Calculated properties

compound; method; interfacial energy [J/m2]
InAlP₂(001)/Mg interface; r²SCAN; -0.109
AlSb(001)/NiAs interface; r²SCAN; 0.672
MoSi2 on GaAs(001); r²SCAN; 2.16
AlSb(110)/Sm interface; r²SCAN; -1.28
AlAs(110)/TiSi interface; r²SCAN; 1.45
Ta on AlGaSb2(001); r²SCAN; 0.772
Si(111)/Zr₂Si interface; r²SCAN; 0.839
Ge(110)/LuSi interface; r²SCAN; 0.313
PtSi on BeTe(110); r²SCAN; 1.09
Pt on Cd2SeTe(001); r²SCAN; 0.449
Si(100)/ZrSi₂ interface; r²SCAN; 0.968
Si(110)/ScGe interface; r²SCAN; 0.403